Computed values

| formula | case | functional | remark | result |
|---|---|---|---|---|
| hydroxylated β-Ga2O3(010) (5.8 terminal + 5.8 bridging OH per nm²) with adsorbed CO2 | coverage 0.73 per nm², intact | r2SCAN+rVV10 | - | surface deformation energy 0.02 eV; adsorbate deformation energy 0.00 eV; adsorbate-slab interaction energy, excluding deformation energies -0.44 eV; change in nonlocal dispersion energy on adsorption -0.20 eV; ΔE_ZPE on adsorption 0.02 eV; maximum adsorbate vibrational wavenumber (harmonic approximation) 2403 cm⁻¹ |
| Cl2 adsorbed on bare bixbyite-structured In2O3(111) | coverage 0.56 per nm², intact | r2SCAN+rVV10 | at best metastable, as a reacted form is lower in r2SCAN+rVV10 | surface deformation energy 0.05 eV; adsorbate deformation energy 0.05 eV; adsorbate-slab interaction energy, excluding deformation energies -0.77 eV; change in nonlocal dispersion energy on adsorption -0.24 eV; ΔE_ZPE on adsorption 0.02 eV; maximum adsorbate vibrational wavenumber (harmonic approximation) 412 cm⁻¹ |
| HCOOH adsorbed on the clean GaN(10-10) surface | coverage 1.01 per nm², intact | r2SCAN+rVV10 | at best metastable, as a reacted form is lower in r2SCAN+rVV10 | surface deformation energy 0.57 eV; adsorbate deformation energy 2.39 eV; adsorbate-slab interaction energy, excluding deformation energies -4.75 eV; change in nonlocal dispersion energy on adsorption -0.25 eV; ΔE_ZPE on adsorption 0.08 eV; maximum adsorbate vibrational wavenumber (harmonic approximation) 3539 cm⁻¹ |
| XeF2(ads) on bare monoclinic-phase HfO2(001) | coverage 0.95 per nm², intact | r2SCAN+rVV10 | the surface is metastable, as it has a lower form; at best metastable, as a reacted form is lower in r2SCAN+rVV10 | surface deformation energy 0.22 eV; adsorbate deformation energy 0.12 eV; adsorbate-slab interaction energy, excluding deformation energies -1.28 eV; change in nonlocal dispersion energy on adsorption -0.23 eV; ΔE_ZPE on adsorption 0.02 eV; maximum adsorbate vibrational wavenumber (harmonic approximation) 544 cm⁻¹ |
| acetic acid adsorbed on fluorinated wurtzite ZnO(0001), with 5.6 bridging F per nm² | coverage 0.92 per nm², intact | r2SCAN+rVV10 | the slab has an unscreened polarization field; at best metastable, as a reacted form is lower in r2SCAN+rVV10 | surface deformation energy 0.38 eV; adsorbate deformation energy 0.25 eV; adsorbate-slab interaction energy, excluding deformation energies -2.23 eV; change in nonlocal dispersion energy on adsorption -0.27 eV |
| adsorbed HfI4 on Si(111):H with every surface Si site bearing one H | coverage 0.87 per nm², intact | r2SCAN+rVV10 | - | surface deformation energy 0.00 eV; adsorbate deformation energy 0.00 eV; adsorbate-slab interaction energy, excluding deformation energies -0.41 eV; change in nonlocal dispersion energy on adsorption -0.35 eV; ΔE_ZPE on adsorption 0.00 eV; maximum adsorbate vibrational wavenumber (harmonic approximation) 220 cm⁻¹ |
| PH3 adsorbed on hydroxylated MgO(111), with 13.1 bridging OH per nm² | coverage 1.09 per nm², intact | r2SCAN+rVV10 | - | surface deformation energy 0.01 eV; adsorbate deformation energy 0.00 eV; adsorbate-slab interaction energy, excluding deformation energies -0.21 eV; change in nonlocal dispersion energy on adsorption -0.12 eV; ΔE_ZPE on adsorption 0.03 eV; maximum adsorbate vibrational wavenumber (harmonic approximation) 2403 cm⁻¹ |
| SiHCl3 adsorbed on the clean AlN(10-10) surface | coverage 1.08 per nm², intact | r2SCAN+rVV10 | partly dissociated, with a bond stretched by over 18%; at best metastable, as a reacted form is lower in r2SCAN+rVV10 | surface deformation energy 1.03 eV; adsorbate deformation energy 3.45 eV; adsorbate-slab interaction energy, excluding deformation energies -7.50 eV; change in nonlocal dispersion energy on adsorption -0.41 eV; ΔE_ZPE on adsorption 0.03 eV; maximum adsorbate vibrational wavenumber (harmonic approximation) 1572 cm⁻¹ |
| GaMe3 adsorbed on bare α-Al2O3(1-102) | coverage 0.82 per nm², intact | r2SCAN+rVV10 | - | surface deformation energy 0.47 eV; adsorbate deformation energy 0.83 eV; adsorbate-slab interaction energy, excluding deformation energies -3.15 eV; change in nonlocal dispersion energy on adsorption -0.46 eV |